Calculated properties

Crystal	Symmetry	Case	Theory	Remark	Voronoi atomic spin population ρ [electrons]
diamond cubic Si	Fd-3m	Au on Si's site next to B on Si's site, charge +1, spin 1/2, about C3v symmetry, nucleus: Si with 4 Si at 2.35 to 2.38 Å, 7.92 Å from the atom with the most spin, mean of 3 alike	DD-PBE0 on HSE06 geometries	sensitive to the k-mesh	0.009